Calculated properties

At the rev-vdW-DF2 level, an atomically thin sheet of trigonal Sc2Ge2S5 (P-3m1) (thickness 1 layer) shows an energy of formation of -1.24 eV per atom.